DFT results

formula; space group; functional; average nearest-neighbor distance at the 2-coordinate Si site [Å]
HgAg2SiS2Te2; C2; r2SCAN; 2.126
Si2H7NS; Cc; r²SCAN+rVV10; 1.485